DFT results

- NbNiB2 (Pnma): RPBE DFT (RPBE) adsorption energy for H* -0.73 eV
- NiCuSnSb (Pmma), (011) surface, slab: large: RPBE DFT (RPBE) adsorption energy for H* -0.253 eV
- orthorhombic lanthanum tin arsenide (La2SnAs) (#63), (111) slab: RPBE DFT (RPBE) adsorption energy for H* -0.05 eV
- (111) L12-ordered Pd3Co surface: RPBE DFT (RPBE) adsorption energy for H* -0.29 eV, energy of adsorption of OH (GGA-RPBE) 0.38 eV, RPBE adsorption energy difference ΔE_H − ΔE_OH -0.66 eV
- Mg6Sn2Ge (P-3m1), (0001) surface: RPBE DFT (RPBE) adsorption energy for H* 0.73 eV
- (101) orthorhombic intermetallic HoPdSn surface (#62): RPBE DFT (RPBE) adsorption energy for H* -0.36 eV, DFT (RPBE) adsorption energy for S* -2.12 eV, difference in energy of adsorption (H minus S) at the GGA-RPBE level 1.76 eV
- tetragonal hafnium germanide (Hf3Ge2) (#127), (211) slab: RPBE DFT (RPBE) adsorption energy for H* -1.15 eV
- rhombohedral hafnium zirconium nitride (Hf3Zr5N8) (#166), (01-12) slab: RPBE DFT (RPBE) adsorption energy for H* -0.25 eV, energy of adsorption of OH (GGA-RPBE) -1.451 eV, RPBE adsorption energy difference ΔE_H − ΔE_OH 1.20 eV
- Nb3S2 (I4/mmm), (001) surface: RPBE DFT (RPBE) adsorption energy for H* 0.58 eV
- (0001) rhombohedral intermetallic Ba2Ni2Rh surface (#166): RPBE DFT (RPBE) adsorption energy for H* -0.43 eV, DFT (RPBE) adsorption energy for S* -2.512 eV, difference in energy of adsorption (H minus S) at the GGA-RPBE level 2.08 eV
- (103) orthorhombic intermetallic ZrMoMn surface (#74): RPBE DFT (RPBE) adsorption energy for H* -0.85 eV, energy of adsorption of OH (GGA-RPBE) -1.899 eV, RPBE adsorption energy difference ΔE_H − ΔE_OH 1.05 eV
- HfCu6Si2 (P4/mmm), (112) surface: RPBE DFT (RPBE) adsorption energy for H* -0.214 eV
- hexagonal calcium cobalt iodide (Ca2Co2I) (#194), (0001) slab: RPBE DFT (RPBE) adsorption energy for H* -0.30 eV, DFT (RPBE) adsorption energy for S* -1.367 eV, difference in energy of adsorption (H minus S) at the GGA-RPBE level 1.07 eV
- Zr2InN (P63/mmc), (0001) surface: RPBE DFT (RPBE) adsorption energy for H* -1.277 eV
- trigonal scandium tantalum carbide (ScTaC) (#164), (0001) slab, slab: large: RPBE DFT (RPBE) adsorption energy for H* -1.066 eV
- orthorhombic hafnium germanide (Hf5Ge4) (#62), (010) slab: RPBE DFT (RPBE) adsorption energy for H* -0.94 eV